First-principles data

| compound | system | theory | remark | stable charge state across the In0.5Ga0.5As band gap [e] |
|---|---|---|---|---|
| interstitial O near the interface of Al2O3 on cation-terminated In0.5Ga0.5As(001) | 0.7 Å into the In0.5Ga0.5As from interface 2, the lower cation-terminated (001) face of In0.5Ga0.5As against Al2O3, bonded to 1 Al + 1 Ga + 1 In at charge 0, bonded to 1 Al + 1 Ga at charge -2 | HSE06 | one site in one model; shallow levels aren't counted; the defect moves or rebonds away from this site | 0.00 |